{"formula": "Ca3YSe3I", "sg": "Pm-3m", "xc": "r2SCAN+rVV10", "net spin moment [Bohr magnetons per atom]": 0.00}